DFT results

Crystal  Space group  Case  Theory  Remark  Result  experiment
ordered In0.5GaAl0.5O3  R3  -  r²SCAN+rVV10  -  mean atomic volume 10.0 Å^3/atom  -
chalcopyrite MgSiAs2  I-42d  (110) surface, 12.6 Å film  DFT-PBEsol  -  avg. NN distance r_NN 2.397 Å; distance between the top and bottom atomic planes of the slab 11.45 Å; minimum interatomic distance 2.242 Å  -
MnBi2Se2Te2  P1  I incorporated on the Se sublattice (next to 3 Bi), 1 of 8 replaced  optB86b-vdW+U  doubtful  total spin magnetic moment of the cell 0.075 μB; maximum local spin moment 4.500 μB  -
Cd4Hg2SSe5  P3m1  Te incorporated on the Se sublattice (site 5 of 5), 1 of 15 replaced  PET-OMat-S (machine-learned potential)  -  substitution energy 0.35 eV  -
L10 CoNi(110) slab  -  6.9 Å thick film  DFT (LDA)  -  surface formation energy 3.40 J m-2  -
Li2GeO3  Cmc21  Si substituting for Ge, 1 in 6  PET-OMat-S (machine-learned potential)  -  substitution energy -3.31 eV  -
cobalt oxide (Co5O8)  F-43m  Zn incorporated on the Co sublattice (4-fold site), 1 of 10 replaced  DFT (LDA)  -  total spin magnetic moment of the cell 6.392 μB; maximum local spin moment 2.463 μB  -
K2HfF6  C2/c  -  DFT-PBE  -  mean atomic volume 15.1 Å^3/atom  -
ordered Ta0.75Nb0.25S2  P-3m1  2D sheet, 1 ML  r²SCAN+D3(BJ)  -  vacuum work function 5.28 eV  -
WC-type niobium mononitride(11-20) slab  P-6m2  7.4 Å thick film  rVV10  doubtful: it includes the strain energy of another functional's geometry  surface formation energy 3.18 J m-2  -
tantalum monocarbide(11-20) slab  P63/mmc  7.4 Å thick film  DFT-PBE  -  surface formation energy 2.39 J m-2  TaC (phase not stated): mean surface energy 1.29 J/m² (1373 K)
yttrium scandium aluminum nitride (YSc2AlN4)  P2/m  -  DFT-PBEsol  doubtful: the cell and its end members may not have kept one structure  enthalpy of mixing ΔH_mix from the Cmmm end members YSc3N4 and YAl3N4 74.50 meV atom⁻¹  -
RbGa3 intermetallic  F222  Sn incorporated on the Ga sublattice (4-fold site), 1 of 18 replaced  DFT-PBE  -  a 9.201 Å; c-axis lattice parameter 15.46 Å; average of the 4 shortest interatomic distances from the doping site 2.732 Å  -
α-beryllium bromide  -  neutral vacancy on the Br sublattice, Be-rich case, periodic cell with 30 atoms  PET-OMat-S+D3(BJ) (machine-learned potential)  -  energy of formation 2.26 eV  -
magnesium acetylide(001) slab  I4/mmm  16.9 Å thick film  DFT-PBE  -  valence band maximum below the vacuum level 6.85 eV  -
ordered In0.5Al0.5P0.5As0.5  P3m1  Ge incorporated on the P sublattice, 1 of 9 replaced  DFT-PBEsol  doubtful: it includes the strain energy of another functional's geometry  substitution energy 1.36 eV  -
magnesium cadmium chloride (MgCd2Cl6)  P-31m  -  r²SCAN+D3(BJ)  -  calculated energy gap 4.44 eV  -
lanthanum yttrium oxide (LaY3O6)  P3m1  (11-20) facet, 7.4 Å thick film  DFT (r2SCAN)  -  valence band maximum below the vacuum level 4.40 eV  -
ordered K1.5Na1.5BS3  P-1  neutral vacancy on the Na sublattice (8-fold site), 28 atoms/cell  DFT-PBEsol  doubtful  total spin magnetic moment of the cell 0.281 μB; maximum local spin moment 0.090 μB  -
platinum nickel silicide (PtNiSi2)  Pmc21  (010) facet, 11.6 Å thick film  DFT-PBEsol  -  vacuum work function 4.76 eV  -
lanthanum yttrium lutetium oxide (La2YLuO6)  P3m1  (11-20) facet, 5.7 Å thick film  WC  doubtful: it includes the strain energy of another functional's geometry  surface formation energy 1.34 J m-2  -
δ-hafnium mononitride  -  C incorporated on the N sublattice, 1 of 16 replaced  DFT (LDA)  doubtful: it includes the strain energy of another functional's geometry  substitution energy 2.25 eV  -
alpha-PbO2-type stannic oxide(001) slab  Pbcn  13.1 Å thick film  HSE06@PBE  -  electron affinity (EA) 6.46 eV  SnO2 (P42/mnm): electron affinity 4.8 eV
palladium nickel silicide (PdNiSi2)  P21/m  (010) facet, 10.2 Å thick film  DFT-PBE  -  calculated energy gap 0.00 eV  -